DFT results

With r²SCAN, we obtain for Mo3Sb7 (Im-3m) a net magnetization of 0.00 μB/atom.
Calculations on ZrTaN2 (P63/mmc) with r²SCAN yield a net magnetization of 0.00 μB/atom.